Compound  Symmetry  System  Theory  Net spin moment of the cell [μB]  Largest spin moment on one atom [μB]
InGaO₃  Cm, #8  neutral Ga monovacancy (4-fold site), 30-atom cell  DFT-PBEsol  3  0.564
ordered Hf₀.₅Zr₀.₂₅Ti₀.₂₅O₂  P-42m, #111  N at the O position (4-fold site), 1 in 16  DFT-PBE  1  0.345